Na₂CaB₂O₅ in C2, #5 / r²SCAN / optical dielectric constant 2.52 / frequency of the lowest-lying optic mode at the zone centre 97 cm-1 / wavenumber of the highest vibrational mode at the Brillouin zone center with TO–LO splitting 1463 cm-1
MgCdF4 in Cmc21 / r²SCAN / optical dielectric constant 2.32 / frequency of the lowest-lying optic mode at the zone centre 59 cm-1 / wavenumber of the highest vibrational mode at the Brillouin zone center with TO–LO splitting 662 cm-1 / average frequency ω_avg of the polar lattice vibrations 79 cm-1
LaBN₂ in P2₁, #4 / r²SCAN / optical dielectric constant 6.31 / frequency of the lowest-lying optic mode at the zone centre 98 cm-1 / wavenumber of the highest vibrational mode at the Brillouin zone center with TO–LO splitting 1302 cm-1
LuBO3 in C2/m / r²SCAN / optical dielectric constant 3.03 / frequency of the lowest-lying optic mode at the zone centre 85 cm-1 / wavenumber of the highest vibrational mode at the Brillouin zone center with TO–LO splitting 1409 cm-1
PdAsP in Cc / r²SCAN / optical dielectric constant 19.43 / frequency of the lowest-lying optic mode at the zone centre 99 cm-1 / wavenumber of the highest vibrational mode at the Brillouin zone center with TO–LO splitting 395 cm-1
PbUO₄ (lead uranate) in R3̄m, #166 / r²SCAN / optical dielectric constant 7.16
RbBF₄ (rubidium tetrafluoroborate) in F4̄3m, #216 / r²SCAN / optical dielectric constant 1.78
CsNbB₂O₆ in Pmn2₁, #31 / r²SCAN / optical dielectric constant 3.23 / frequency of the lowest-lying optic mode at the zone centre 22 cm-1 / wavenumber of the highest vibrational mode at the Brillouin zone center with TO–LO splitting 1523 cm-1 / average frequency ω_avg of the polar lattice vibrations 110 cm-1 / ionic contribution to the static dielectric constant 6.4
NaGaGeO₄ in I4̄, #82 / r²SCAN / optical dielectric constant 2.75 / frequency of the lowest-lying optical mode 129 cm-1 / wavenumber of the highest vibrational mode at the Brillouin zone center with TO–LO splitting 866 cm-1 / ν(Na) for oscillation in unison with its own images 185 cm-1
Na₃MoN₃ in Cc, #9 / r²SCAN / optical dielectric constant 4.60 / frequency of the lowest-lying optical mode 57 cm-1 / wavenumber of the highest vibrational mode at the Brillouin zone center with TO–LO splitting 954 cm-1 / width of the negative-permittivity region between 770 and 1250 cm⁻¹ 47 cm-1
SrThBr₆ in Pmma, #51 / r²SCAN / optical dielectric constant 4.15
Rb₂Ti₃O₇ in C2/m, #12 / r²SCAN / optical dielectric constant 4.08 / frequency of the lowest-lying optical mode 46 cm-1 / wavenumber of the highest vibrational mode at the Brillouin zone center with TO–LO splitting 933 cm-1 / width of the negative-permittivity region between 770 and 1250 cm⁻¹ 41 cm-1
RbNaMg₂F₆ in Cmcm, #63 / r²SCAN / optical dielectric constant 2.01 / frequency of the lowest-lying optical mode -47 cm-1 / wavenumber of the highest vibrational mode at the Brillouin zone center with TO–LO splitting 577 cm-1
HgBrF in Pmmn, #59 / r²SCAN / optical dielectric constant 4.03
ZnBr₃Cl in Pmma, #51 / r²SCAN / optical dielectric constant 3.79
CsNa₂BN₂ in I4/mmm, #139 / r²SCAN / optical dielectric constant 3.46 / frequency of the lowest-lying optic mode at the zone centre 95 cm-1 / wavenumber of the highest vibrational mode at the Brillouin zone center with TO–LO splitting 1726 cm-1 / average frequency ω_avg of the polar lattice vibrations 138 cm-1